Simulation summary

- C (interstitial) at the CSL interface between MoSi2(110) (tetragonal) and TaN(0001) (WC prototype, Ta-terminated), interfacial solute density of one atom per 0.71 nm², 4:9 surface cells in coincidence at 0.1°, TaN side strained by 2.8% and 2.5%: r2SCAN (remark: this method missed its lab check; an idealized interface, with no sites tried inside the TaN; a lower, rearranged form isn't counted; the host has moments that may be an artifact; the conductor would break within itself first) Rice-Wang strengthening energy per solute atom (positive = strengthening, negative = embrittling), solute remaining on the TaN surface -1.21 eV, change in ideal work of separation per unit area on solute segregation, solute remaining on the TaN surface -0.27 J/m^2
- tetragonal PbTiO3 in P4mm, interstitial W: HSE06 (remark: a lower state may be missing; spin-orbit coupling matters here, and is left out; less sure for a partly filled d or f shell; the host's gap is unsure; the guest may have taken a host atom's site; this method missed its lab check) (5+/3+) charge transition level above the VBM 1.93 eV, (5+/3+) charge transition level below the CBM 1.21 eV
- alpha-germanium telluride in R3m, No. 160, Se(Te), under the most favourable growth conditions for the dopant, Δμ_Se = -0.48 eV and Δμ_Te = -0.08 eV relative to the elemental phases: r2SCAN+rVV10 with HSE06 band edges (remark: the defect may not keep this charge in a larger cell; not checked against measurements) ΔE_f(q = -1) with the Fermi energy at the VBM 1.20 eV, ΔE_f(q = -2) with the Fermi energy at the VBM 2.11 eV
- amorphous InGaZnO4, O atom (bonded to 1 In, 1 Ga and 2 Zn; 2.85 Å from the defect) at interstitial H (charge -1; as a hydroxyl; nearest metals Zn at 2.4 Å, Zn at 2.5 Å, In at 2.6 Å, Zn at 3.0 Å and Ga at 3.4 Å): HSE06 on r2SCAN geometries (remark: such values missed their lab check; a learned potential made the glass; metals trap two of the electrons, and in HSE06 such forms are almost never as stable as charge +1) electric quadrupole coupling constant C_Q of the O-17 nucleus -2.59 MHz